At the r²SCAN level, the (0001) surface of Cr3N2 (R-3c) (9.4 Å film) shows a specific surface energy of 2.16 J/m^2. According to SG4, the (10-11) face of BaCu4P2 (No. 166) (film 6.9 angstroms in thickness) (remark: doubtful: it includes the strain energy of another functional's geometry) has a specific surface energy of 0.90 J/m^2.